Calculated properties

At the r²SCAN level, O-vacancy defect near the interface of an amorphous La2O3 film on amorphous SiO2 (4-coordinated site (all La) in amorphous La2O3, 4.9 Å away from interface 2) (remark: one site in one model; the glass itself may hold the carrier; the defect moves or rebonds away from this site; a lower structure may be missing; the same calculation in HSE06 missed its lab check) shows an ε(+2/+1) − E_VBM, a-La2O3 of 3.20 eV.